Computed values

## TeAsI (P3m1)
r²SCAN+D3(BJ) results
volume per atom: 31.9 A^3/atom

## InGa₂P₃ (Imm2)
PBEsol results
formation enthalpy: -0.33 eV/atom

## CdZn₃W₄Se₁₆ (P2)
PET-OMAD-S (machine-learned potential) results
volume per atom: 22.4 A^3/atom

## GaB₂P₃ (P3m1)
HSE06 results
electron effective mass m*: 0.32 m0